- AlIn2N3 (#36): DFT (PBEsol) minimum principal piezoelectric strain coefficient for a field along the polar axis -3.6 pC/N, highest piezoelectric coupling k² for thickness-shear vibration 6.9 %, largest thin-film transverse piezoelectric coefficient e31,f 1.09 C m⁻², maximum energy harvesting figure of merit e31,f²/ε 9.9 GPa
- wurtzite OZn: DFT (PBEsol) minimum principal piezoelectric strain coefficient for a field along the polar axis -6.0 pC/N, highest piezoelectric coupling k² for thickness-shear vibration 13.1 %, largest thin-film transverse piezoelectric coefficient e31,f 1.30 C m⁻², maximum energy harvesting figure of merit e31,f²/ε 16.2 GPa
- N6Zn (#5): r2SCAN meta-GGA minimum principal piezoelectric strain coefficient for a field along the polar axis -20.0 pC/N
- ScGaO3 (Pna21): r2SCAN+rVV10 minimum principal piezoelectric strain coefficient for a field along the polar axis -1.8 pC/N, highest piezoelectric coupling k² for thickness-shear vibration 0.6 %, largest thin-film transverse piezoelectric coefficient e31,f 0.41 C m⁻², maximum energy harvesting figure of merit e31,f²/ε 1.4 GPa
- Rb2S3 (#36): DFT (PBEsol) minimum principal piezoelectric strain coefficient for a field along the polar axis -3.59 pC/N, highest piezoelectric coupling k² for thickness-shear vibration 1.4 %, largest thin-film transverse piezoelectric coefficient e31,f 0.22 C m⁻², maximum energy harvesting figure of merit e31,f²/ε 0.8 GPa